First-principles data

With r2SCAN, we obtain for K2SbNbO6 [Pmm2] (remark: doubtful) a direction-averaged hole mass mh (harmonic mean) of 1.234 m_0.
With PBE, we obtain for GaAl3P3As [Cm] (-1% biaxial strain in the (001) plane) a direction-averaged hole mass mh (harmonic mean) of 0.276 m_0.
Calculations on BaSrZr2O6 [Imm2] with PBEsol (remark: doubtful) yield a direction-averaged hole mass mh (harmonic mean) of 2.433 m_0.
With r²SCAN+D3(BJ)-ATM, we obtain for Sc2TaNbO8 [I-4] ((001)-plane biaxial strain: -3%) (remark: doubtful) a direction-averaged hole mass mh (harmonic mean) of 1.638 m_0.